Q: What does PBEsol give for ZnInGaHfN4 [Pm]?
A: The Debye temperature derived from elastic moduli is 384.2 K.

Task: estimate the PBEsol result for the Ta-Zr compound Ta$_2$Zr$_3$ [Fmmm].
Answer: Debye temperature derived from elastic moduli 176.2 K